Experiment gives PbO (Pbcm) a band gap of 2.7 eV (β-PbO massicot, orthorhombic). optB86b-vdW predicts that beta-PbO [Pbcm] has a theoretical VBM–CBM gap of 2.00 eV.

HSE06 gives full-Heusler MnCo$_2$Sn a theoretical VBM–CBM gap of 0.00 eV.

r²SCAN predicts that ZnY$_2$GeO$_6$ [R$\bar{3}$, #148] (remark: without LO-TO splitting) has a highest phonon wavenumber at q = 0 (without LO–TO splitting) of 718 cm-1.

rev-vdW-DF2 predicts that Ti2Pt3 [C2/m] has a density of states within about 0.2 eV of the Fermi energy of 0.862 states/eV per atom.

PBEsol gives Hf$_2$Si [I4/mcm, #140] (+1.2% biaxial strain in the (001) plane) (remark: without LO-TO splitting) a highest phonon wavenumber at q = 0 (without LO–TO splitting) of 357 cm-1.

r²SCAN gives HfNiTi$_2$Si$_4$ [Pm, #6] a mean distance d$_{avg}$ of the 7 nearest atoms from the Ni site of 2.508 angstrom.

PET-OMAD-S (machine-learned potential) predicts that Ga$_7$P$_3$Bi$_2$Sb$_2$ [R3m, #160] has a K$_0$ of 54 GPa.

r²SCAN predicts that ZnWN2 [P63mc] has a V/N of 10.6 Å3/atom.

r²SCAN predicts that ReSSe [F-43m] has a V/N of 19.0 Å3/atom.

PBEsol gives Mg$_2$Ru$_2$O$_8$ClF [Cm, #8] a magnetization M of 0.14 Bohr magnetons per atom.

Measurements on W2C (phase not stated) find a formation enthalpy of -6.3 kcal/mol (298 K, combustion calorimetry). rSCAN predicts that ε-Fe2N-type W$_2$C has a heat of formation of -0.04 eV/atom.

evGW0@r2SCAN gives Ca$_2$In$_2$O$_5$ [I$\bar{4}$2m, #121] a theoretical E$_g$ (direct) of 3.129 eV.

PET-OMAD-S (machine-learned potential) gives MgSiPAs [I2$_1$2$_1$2$_1$, #24] (remark: without LO-TO splitting) a highest phonon wavenumber at q = 0 (without LO–TO splitting) of 460 cm-1.

SevenNet-0 (machine-learned potential) predicts that GaSnO$_2$ [R$\bar{3}$m, #166] has a V/N of 13.9 Å3/atom.

HSE06 predicts that Sr$_3$VPO$_8$ [R3m, #160] has a theoretical VBM–CBM gap of 5.63 eV.

PBEsol predicts that AlHfPd$_2$ [P4/mmm, #123] has an orientation-averaged ρλ product of 8.233 10⁻¹⁶ Ω m², a (ρλ)_ab of 6.699 10⁻¹⁶ Ω m², an out-of-plane (c-axis) ρλ product of 15.20 10⁻¹⁶ Ω m² and a VRH Poisson's ratio of 0.382.

PBEsol+DMFT predicts that L12 CrNi$_3$ has a maximum long-time d-shell magnetic moment in the paramagnetic phase of 2.735 μB and an instantaneous d-shell moment (maximum over sites) of 3.223 μB.

PET-OMat-S (machine-learned potential) gives HgGa$_4$Sb$_4$S [R3m, #160] a heat of formation of -0.17 eV/atom.

HSE06 predicts that Pb$_2$CdSnTe$_4$ [R3m, #160] (+1% uniaxial strain along [0001]) has a theoretical VBM–CBM gap of 0.55 eV.

HSE06+D3 predicts that NaGaP$_2$Se$_3$S$_3$ [P1, #1] has a lowest optical-branch frequency at the BZ center (negative for an imaginary mode) of 56.13 cm-1.

DD-r2SCANH predicts that SnMgSe$_2$ [P6$_3$mc, #186] has a theoretical E$_g$ (direct) of 2.391 eV.

rSCAN gives Ag$_3$As [Pmmn, #59] a density of states within about 0.2 eV of the Fermi energy of 0.208 states/eV per atom.

SCAN0 gives In$_3$GaSbAs$_3$ [Amm2, #38] a theoretical E$_g$ (direct) of 1.282 eV.

HSE06 predicts that Ga2Al2As3Sb [Cmm2] (+1% uniaxial strain along [010]) has a lattice constant a of 8.204 angstrom, a unit cell dimension b of 8.295 angstrom, a c lattice constant of 5.774 angstrom, a density of 4.563 g/cm^3, an average distance from each atom to its closest neighbor of 2.498 angstrom and a shortest Sb nearest-neighbour distance of 2.595 angstrom.